Computed values

| Formula | Symmetry | Method | Result |
|---|---|---|---|
| Pb2U3Se8 | C2/m | r²SCAN+rVV10 | number of 6s electrons per lead atom in filled states 1.9; occupied Pb 6s band center relative to the Fermi level -7.94 eV; number of 6p electrons per lead atom in filled states 1.5; number of 6d electrons per uranium atom in filled states 2.4; number of 5f electrons per uranium atom in filled states 2.9; occupied U 5f band center relative to the Fermi level -0.95 eV |
| Ba$_8$EuB$_6$N$_{12}$ | Pm$\bar{3}$m | r²SCAN | number of 5p electrons per barium atom in filled states 5.8; mean energy of the filled barium 5p states measured from the valence band edge -13.93 eV; number of 5d electrons per europium atom in filled states 1.1; mean energy of the filled europium 5d states measured from the valence band edge -4.84 eV; number of 4f electrons per europium atom in filled states 6.9; mean energy of the filled europium 4f states measured from the valence band edge -0.07 eV |
| Cu$_7$Zn$_4$Ga | P$\bar{1}$ | r²SCAN | number of 3d electrons per copper atom in filled states 9.8; occupied Cu 3d band center relative to the Fermi level -3.35 eV; number of 3d electrons per zinc atom in filled states 10; occupied Zn 3d band center relative to the Fermi level -7.83 eV; number of 4s electrons per gallium atom in filled states 1.4; occupied Ga 4s band center relative to the Fermi level -7.21 eV |
| KICl4 | I4/mcm | r²SCAN+rVV10 | number of 3p electrons per potassium atom in filled states 6.0; mean energy of the filled potassium 3p states measured from the valence band edge -11.44 eV; number of 5p electrons per iodine atom in filled states 3.9; number of 3p electrons per chlorine atom in filled states 5.5; mean energy of the filled chlorine 3p states measured from the valence band edge -1.61 eV |
| LaGe | Cmcm | r²SCAN | number of 4p electrons per germanium atom in filled states 2.7; occupied Ge 4p band center relative to the Fermi level -2.28 eV |
| Hf2RhPt | Cmcm | r²SCAN | number of 5d electrons per hafnium atom in filled states 2.9; occupied Hf 5d band center relative to the Fermi level -3.26 eV; number of 4d electrons per rhodium atom in filled states 8.3; occupied Rh 4d band center relative to the Fermi level -3.21 eV; number of 5d electrons per platinum atom in filled states 8.8; occupied Pt 5d band center relative to the Fermi level -4.65 eV |
| MnIrGe | P-62m | r²SCAN | number of 3d electrons per manganese atom in filled states 5.5; occupied Mn 3d band center relative to the Fermi level -3.26 eV; number of 5d electrons per iridium atom in filled states 8.2; occupied Ir 5d band center relative to the Fermi level -3.29 eV; number of 4s electrons per germanium atom in filled states 1.4; occupied Ge 4s band center relative to the Fermi level -10.07 eV |
| ZrCo2Pt | P4/mmm | r²SCAN | number of 4d electrons per zirconium atom in filled states 3.2; occupied Zr 4d band center relative to the Fermi level -3.18 eV; number of 3d electrons per cobalt atom in filled states 7.8; occupied Co 3d band center relative to the Fermi level -1.97 eV; number of 5d electrons per platinum atom in filled states 8.9; occupied Pt 5d band center relative to the Fermi level -4.12 eV |
| MnPt$_{12}$Cu$_3$ | P4/mmm | r²SCAN | number of 3d electrons per manganese atom in filled states 5.5; occupied Mn 3d band center relative to the Fermi level -2.96 eV; number of 5d electrons per platinum atom in filled states 9.0; occupied Pt 5d band center relative to the Fermi level -3.46 eV; number of 3d electrons per copper atom in filled states 9.7; occupied Cu 3d band center relative to the Fermi level -2.34 eV |
| K$_4$MnF$_6$ | R$\bar{3}$c | r²SCAN+U | number of 3p electrons per potassium atom in filled states 6.0; mean energy of the filled potassium 3p states measured from the valence band edge -12.53 eV; number of 3d electrons per manganese atom in filled states 5.2; mean energy of the filled manganese 3d states measured from the valence band edge -1.84 eV; number of 2p electrons per fluorine atom in filled states 5.8; mean energy of the filled fluorine 2p states measured from the valence band edge -3.63 eV |
| UTaB4 | P6/mmm | r²SCAN | number of 6d electrons per uranium atom in filled states 2.6; occupied U 6d band center relative to the Fermi level -4.12 eV; number of 5f electrons per uranium atom in filled states 3.0; occupied U 5f band center relative to the Fermi level -1.21 eV; number of 5d electrons per tantalum atom in filled states 3.8; occupied Ta 5d band center relative to the Fermi level -4.50 eV |
| Na2CrIr2S6 | C2/m | r²SCAN | number of 3d electrons per chromium atom in filled states 4.7; occupied Cr 3d band center relative to the Fermi level -2.13 eV; number of 5d electrons per iridium atom in filled states 7.5; occupied Ir 5d band center relative to the Fermi level -2.71 eV; number of 3p electrons per sulfur atom in filled states 4.6; occupied S 3p band center relative to the Fermi level -3.34 eV |
| CsPuVS$_4$ | P2$_1$/m | r²SCAN+rVV10 | number of 5p electrons per cesium atom in filled states 6.0; occupied Cs 5p band center relative to the Fermi level -8.94 eV; number of 6d electrons per plutonium atom in filled states 2.1; number of 5f electrons per plutonium atom in filled states 5.3; occupied Pu 5f band center relative to the Fermi level -1.11 eV; number of 3d electrons per vanadium atom in filled states 3.7 |
| VAl$_2$ | I4$_1$/amd | r²SCAN | number of 3d electrons per vanadium atom in filled states 4.2; occupied V 3d band center relative to the Fermi level -1.76 eV; number of 3p electrons per aluminum atom in filled states 2.3; occupied Al 3p band center relative to the Fermi level -4.15 eV |
| K$_4$YAc$_3$O$_8$ | R$\bar{3}$m | r²SCAN | number of 5f electrons per actinium atom in filled states 0.5; mean energy of the filled actinium 5f states measured from the valence band edge -1.12 eV; number of 2p electrons per oxygen atom in filled states 4.9; mean energy of the filled oxygen 2p states measured from the valence band edge -1.18 eV |
| RbNiScF$_6$ | Imma | r²SCAN+U | number of 4p electrons per rubidium atom in filled states 6.0; mean energy of the filled rubidium 4p states measured from the valence band edge -9.11 eV; number of 3d electrons per nickel atom in filled states 8.1; mean energy of the filled nickel 3d states measured from the valence band edge -1.61 eV; number of 3d electrons per scandium atom in filled states 1.0; mean energy of the filled scandium 3d states measured from the valence band edge -4.16 eV |
| C$_{11}$H$_{11}$ClN$_2$O | P2$_1$ | r²SCAN+rVV10 | number of 2p electrons per nitrogen atom in filled states 3.8; mean energy of the filled nitrogen 2p states measured from the valence band edge -5.63 eV; number of 3p electrons per chlorine atom in filled states 5.1; mean energy of the filled chlorine 3p states measured from the valence band edge -3.80 eV |
| La2NiC4 | Ibam | r²SCAN | number of 2p electrons per carbon atom in filled states 3.1; occupied C 2p band center relative to the Fermi level -4.72 eV |
| TbCrO4 | I4122 | r²SCAN+U | number of 5d electrons per terbium atom in filled states 1.1; mean energy of the filled terbium 5d states measured from the valence band edge -4.66 eV; number of 3d electrons per chromium atom in filled states 3.9; mean energy of the filled chromium 3d states measured from the valence band edge -4.98 eV; number of 2p electrons per oxygen atom in filled states 4.8; mean energy of the filled oxygen 2p states measured from the valence band edge -4.07 eV |
| PbSO$_4$ | Pnma | r²SCAN | number of 6s electrons per lead atom in filled states 1.9; mean energy of the filled lead 6s states measured from the valence band edge -4.82 eV; number of 6p electrons per lead atom in filled states 0.8; mean energy of the filled lead 6p states measured from the valence band edge -4.14 eV; number of 3p electrons per sulfur atom in filled states 1.2; mean energy of the filled sulfur 3p states measured from the valence band edge -6.04 eV |
| AgBi$_4$S$_7$ | Cm | r²SCAN+rVV10 | number of 4d electrons per silver atom in filled states 9.6; occupied Ag 4d band center relative to the Fermi level -3.83 eV; number of 6s electrons per bismuth atom in filled states 1.9; occupied Bi 6s band center relative to the Fermi level -10.23 eV; number of 6p electrons per bismuth atom in filled states 2.2; number of 3p electrons per sulfur atom in filled states 4.7 |
| Ba$_2$YTiO$_6$ | Fm$\bar{3}$m | r²SCAN | number of 5p electrons per barium atom in filled states 5.9; occupied Ba 5p band center relative to the Fermi level -10.63 eV; number of 4d electrons per yttrium atom in filled states 1.3; occupied Y 4d band center relative to the Fermi level -2.23 eV; number of 3d electrons per titanium atom in filled states 1.9; occupied Ti 3d band center relative to the Fermi level -2.66 eV |
| TaNb$_4$Sb$_4$ | I4/m | r²SCAN | number of 5d electrons per tantalum atom in filled states 3.9; occupied Ta 5d band center relative to the Fermi level -1.98 eV; number of 4d electrons per niobium atom in filled states 4.5; occupied Nb 4d band center relative to the Fermi level -2.17 eV; number of 5s electrons per antimony atom in filled states 1.5; occupied Sb 5s band center relative to the Fermi level -9.69 eV |
| Pd$_9$In$_2$Sb | P4/mmm | r²SCAN | number of 4d electrons per palladium atom in filled states 9.4; occupied Pd 4d band center relative to the Fermi level -2.55 eV; number of 5s electrons per indium atom in filled states 1.1; occupied In 5s band center relative to the Fermi level -5.84 eV; number of 5p electrons per indium atom in filled states 1.9; occupied In 5p band center relative to the Fermi level -3.58 eV |
| La$_2$FePd$_3$As$_4$ | P$\bar{4}$m2 | r²SCAN | number of 4d electrons per palladium atom in filled states 9.2; occupied Pd 4d band center relative to the Fermi level -3.82 eV; number of 4s electrons per arsenic atom in filled states 1.6; occupied As 4s band center relative to the Fermi level -11.65 eV; number of 4p electrons per arsenic atom in filled states 3.6; occupied As 4p band center relative to the Fermi level -3.97 eV |
| C11H8AgN5O3 | P-1, #2 | r²SCAN+rVV10 | number of 2p electrons per nitrogen atom in filled states 2.8; mean energy of the filled nitrogen 2p states measured from the valence band edge -5.80 eV; number of 1s electrons per hydrogen atom in filled states 0.7; mean energy of the filled hydrogen 1s states measured from the valence band edge -6.37 eV |
| C4H5DyN2O7S | P21/c, #14 | r²SCAN+rVV10 | number of 2p electrons per nitrogen atom in filled states 3.6; mean energy of the filled nitrogen 2p states measured from the valence band edge -5.21 eV; number of 1s electrons per hydrogen atom in filled states 0.5; mean energy of the filled hydrogen 1s states measured from the valence band edge -7.41 eV; number of 3p electrons per sulfur atom in filled states 1.2; mean energy of the filled sulfur 3p states measured from the valence band edge -7.01 eV |
| Péligot's salt (KCrO$_3$Cl) | - | r²SCAN | number of 2p electrons per oxygen atom in filled states 4.6; mean energy of the filled oxygen 2p states measured from the valence band edge -1.85 eV |
| Sr$_2$Co$_4$GaSi$_3$ | P4mm | r²SCAN | number of 3p electrons per silicon atom in filled states 3.2; occupied Si 3p band center relative to the Fermi level -3.14 eV |
| KTlTiF$_6$ | P312 | r²SCAN | number of 3p electrons per potassium atom in filled states 6.0; mean energy of the filled potassium 3p states measured from the valence band edge -10.31 eV; number of 6s electrons per thallium atom in filled states 1.9; mean energy of the filled thallium 6s states measured from the valence band edge -1.39 eV; number of 6p electrons per thallium atom in filled states 0.3; mean energy of the filled thallium 6p states measured from the valence band edge -2.87 eV |
| La$_2$Pt$_3$CuZn$_4$ | P$\bar{4}$m2 | r²SCAN | number of 5d electrons per lanthanum atom in filled states 2.3; occupied La 5d band center relative to the Fermi level -2.80 eV; number of 4f electrons per lanthanum atom in filled states 0.2; occupied La 4f band center relative to the Fermi level -2.19 eV; number of 5d electrons per platinum atom in filled states 9.2; occupied Pt 5d band center relative to the Fermi level -3.39 eV |
| Rb$_3$Cd$_2$Cl$_7$ | I4/mmm | r²SCAN+rVV10 | number of 4p electrons per rubidium atom in filled states 6.0; mean energy of the filled rubidium 4p states measured from the valence band edge -8.75 eV; number of 4d electrons per cadmium atom in filled states 10; mean energy of the filled cadmium 4d states measured from the valence band edge -6.61 eV; number of 3p electrons per chlorine atom in filled states 5.7; mean energy of the filled chlorine 3p states measured from the valence band edge -1.21 eV |